Computed values

Crystal	Space group	Case	Functional	Remark	Result
Sr2Pt4PdGa3	P-4m2, #115	point defect V_Pt^{×} (site 1 of 3), calculated in a cell of 30 atoms	r2SCAN meta-GGA	-	average outward relaxation of the first-neighbor shell around the defect -0.139 Å; greatest distance moved by any host atom 0.316 Å
ZrTiPt2Si2	P-4m2, #115	point defect Ga_Si (site 2 of 2), 1-in-8 replacement	r²SCAN+rVV10	doubtful: the moment doesn't fit the electron count, so bands are partly filled on this k-mesh	calculated largest energy gap near the Fermi level 1.077 eV; calculated electronic gap between occupied and empty levels 0.000 eV
Y5Ir2In4	Pbam, #55	point defect V_In^{×} (13-fold site), calculated in a cell of 44 atoms	DFT (PBEsol)	-	electronic DOS in a window of about ±0.4 eV centered on the Fermi energy 0.610 states/eV per atom
CaRhN	P4/mmm, #123	point defect Cl_N, 1-in-8 replacement	DFT (PBEsol)	doubtful: two programs disagree under PBEsol	ΔE_sub 0.93 eV
CrPt6Ga	P4/mmm	Mn substituting for Ga, 1 in 4	DFT (PBEsol)	-	electronic DOS in a window of about ±0.4 eV centered on the Fermi energy 0.921 states/eV per atom; near-E_F spin polarization 45.15 %; net spin magnetization integrated over the cell 13.86 μ_B; largest single-site spin moment (m_max) 3.791 μ_B
BaMg2Ag2Ga2	R-3m	-	BLYP	doubtful: it includes the strain energy of another functional's geometry	ΔH_f -0.33 eV/atom
RhBiS2	R-3m, #166	point defect Mn_Rh, 25% Mn-doped	PBEsol+SOC	-	electronic DOS in a window of about ±0.4 eV centered on the Fermi energy 0.339 states/eV per atom; largest single-site spin moment (m_max) 3.345 μ_B; maximum absolute local orbital moment 0.004 μ_B
Hf3Zr4TiN8	Cm, #8	point defect V_Zr^{×} (site 3 of 4), calculated in a cell of 48 atoms	WC	-	electronic DOS in a window of about ±0.4 eV centered on the Fermi energy 0.304 states/eV per atom